Compound  System  Functional  Remark  Thermochemical threshold Eth(0 K) [eV]
Cl⁻ formation from gaseous BCl₂(PH₃) by electron-induced ion-pair dissociation, leaving BCl(PH₃)⁺  -  r2SCAN-D4//ωB97X-D3(BJ)  not checked against measurements  7.79
I⁻ formation from gaseous MnI(CO)₃ by electron-induced ion-pair dissociation, leaving Mn(CO)₃⁺  -  PBE0-D3(BJ)//ωB97X-D3(BJ)  not checked against measurements; a ground state's spin is unsure  6.43
the gas-phase dissociative ionization e⁻ + ZrF(OH)3 → Zr(OH)3 + F⁺ + 2 e⁻  -  B2GP-PLYP-D3(BJ)//ωB97X-D3(BJ)  not checked against measurements  24.05
gas-phase dissociative electron attachment e⁻ + ScH(vinyl)2 → ScH(vinyl)⁻ + C2H3  -  ωB97M-V//ωB97X-D3(BJ)  not checked against measurements; spin-contaminated  3.03
the gas-phase dissociative ionization e⁻ + Rh(C4H6) → Rh + 1,3-C4H6⁺ + 2 e⁻  ligand: butadiene  r2SCAN-D4//ωB97X-D3(BJ)  not checked against measurements; a ground state's spin is unsure; an atom's spin-orbit lowering may be too small  10.86
Cl⁻ formation from gaseous WF₂Cl₃ by electron-induced ion-pair dissociation, leaving WF₂Cl₂⁺  -  B2GP-PLYP-D3(BJ)//ωB97X-D3(BJ)  not checked against measurements  8.03
gas-phase dissociative electron attachment e⁻ + GeHEt2 → GeHEt⁻ + C2H5  -  r2SCAN-D4//ωB97X-D3(BJ)  not checked against measurements  0.94
gas-phase dissociative ionization e⁻ + CuCp(CNMe) → Cu(CNMe) + Cp⁺ + 2 e⁻  CNMe: methyl isocyanide  r2SCAN-D4//ωB97X-D3(BJ)  not checked against measurements  11.98
electron-induced loss of a singly charged oxygen cation from gas-phase TeO(OH)₂ leaving neutral Te(OH)₂ and 2 free electrons  -  r2SCAN-D4//ωB97X-D3(BJ)  not checked against measurements  18.01
the gas-phase dissociative ionization e⁻ + WO2 → WO⁺ + O + 2 e⁻  -  CCSD(T)//ωB97X-D3(BJ)  not checked against measurements; a large triples correction  14.68
gas-phase DEA channel ZnCl(OCH₂CF₃) + e⁻ → ZnCl⁻ + OCH₂CF₃  -  PBE0-D3(BJ)//ωB97X-D3(BJ)  not checked against measurements  1.45
electron-induced loss of a singly charged fluorine cation from gas-phase NiHF leaving neutral NiH and 2 free electrons  -  PBE0-D3(BJ)//ωB97X-D3(BJ)  not checked against measurements  21.71